PBEsol predicts that the (010) surface of Ru5Pt2 in Immm (5.7 Å film) has a calculated band gap of 0.00 eV.
WC gives rhombohedral SnLaBiPbO6 in R3, No. 146 (remark: doubtful: it includes the strain energy of another functional's geometry) a mixing energy relative to SnBi2PbO6 and SnLa2PbO6 in the R3 structure of 2.972 meV per atom.
r²SCAN+D3(BJ) gives neutral Rh_Sn in hexagonal YRh3Sn2 in P6mm, No. 183 (36-atom cell) a density of states within about 0.4 eV of the Fermi energy of 0.496 states/eV per atom.
PBEsol gives C_Si in gamma-Ni2SiO4 (1 in 4) a net spin magnetization integrated over the cell of 16 Bohr magnetons and a maximum atom-resolved spin moment of 1.565 Bohr magnetons.
SOGGA predicts that Cu substituting for Ru in Nb4VRu in P4/mmm (1 in 4) has a substitutional energy of 1.61 eV.
BEEF-vdW predicts that Ga_Ni in monoclinic NiSe2O5 in C2/c, No. 15 (1 in 4) (remark: doubtful: the moment doesn't fit the electron count, so bands are partly filled on this k-mesh) has a net spin magnetization integrated over the cell of 1.353 Bohr magnetons and a maximum atom-resolved spin moment of 1.501 Bohr magnetons.
AM05 predicts that Cd substituting for Ag (site 2 of 3) in Pt3Ag5 in P4/mmm (1 in 20) (remark: doubtful: it includes the strain energy of another functional's geometry) has a substitutional energy of -0.57 eV.
r²SCAN predicts that neutral Li_i in trigonal ordered Ga0.125Al0.875P in P3m1, No. 156 (48-atom cell, from the pure elements) has a defect formation energy of 0.76 eV.
vdW-DF-C09 gives a neutral Se-on-S antisite in Hf3TaS2Se6 in P2/m (36-atom cell) a density of states within about 0.4 eV of the Fermi energy of 0.311 states/eV per atom.
HSE06 predicts that a (110) slab of tetragonal Sc2RuBi in P4/mmm, No. 123 (4.6 Å film) has an E_vac − EF of 4.03 eV.
r²SCAN+rVV10+SOC gives Hf4ZrC2N3 in C2/m (remark: doubtful: it includes the strain energy of another functional's geometry) an E_form of -1.70 eV atom⁻¹.
SevenNet-l3i5 (machine-learned potential) predicts that neutral V_Co (site 2 of 4) in rhombohedral Sc3ZrCo8 in R3m, No. 160 (36-atom cell, from the pure elements) has a defect formation energy of 1.61 eV.